[rev-vdW-DF2] Al(CH3)F/Mo(111) (remark: some starts fell apart, so it may be short-lived): nearest-neighbour Al_ads–Mo_surf distance = 2.65 angstrom, nearest-neighbour C_ads–Mo_surf distance = 2.29 angstrom, nearest-neighbour F_ads–Mo_surf distance = 2.23 angstrom, d_Al–C of the adsorbed species = 2.16 angstrom, d_C–H of the adsorbed species = 1.11 angstrom, d_Al–F of the adsorbed species = 1.81 angstrom